We ran DFT-r2SCAN on a (001) slab of AlTaO$_{4}$ (aluminum orthotantalate) (C2/m) and found that its surface energy is 0.94 J m⁻².
When RuSiAsP(101) (Pnma) is calculated with DFT-r2SCAN, the surface energy is 1.46 J m⁻².
When NaZr$_{2}$N$_{3}$(101) (I4/mmm) is calculated with DFT-r2SCAN, the surface energy is 1.13 J m⁻².
We ran r2SCAN+rVV10 on the (010) surface of Mg2HfSn2Se8 (P212121) and found that its surface energy is 0.35 J m⁻².
When Al$_{2}$TeO$_{6}$(100) (Pnma) is calculated with DFT-r2SCAN, the surface energy is 1.30 J m⁻².
When the (110) surface of YZr4O9 (P1) is calculated with r2SCAN+rVV10, the surface energy is 1.39 J m⁻².
We ran DFT-r2SCAN on the (01-15) surface of Sc2Co3Ga (R-3m) and found that its surface energy is 1.80 J m⁻².
When YRh$_{2}$(20$\bar{2}$3) (P6$_{3}$/mmc) is calculated with DFT-r2SCAN, the surface energy is 1.96 J m⁻².
When Ca$_{6}$Sn$_{2}$O(311) (Fm$\bar{3}$m) is calculated with DFT-r2SCAN, the surface energy is 0.84 J m⁻².
We ran DFT-r2SCAN on ordered Mg$_{0.5}$Zn$_{0.5}$Rh$_{2}$Te(001) (P4mm) and found that its surface energy is 0.06 J m⁻².
When Mg$_{3}$Sn$_{5}$O$_{13}$(100) (P$\bar{1}$) is calculated with r2SCAN+rVV10, the surface energy is 1.42 J m⁻².
We ran DFT-r2SCAN on a (11$\bar{1}$) slab of Zn$_{2}$As$_{2}$O$_{7}$ (zinc pyroarsenate) (C2/c) and found that its surface energy is 0.61 J m⁻².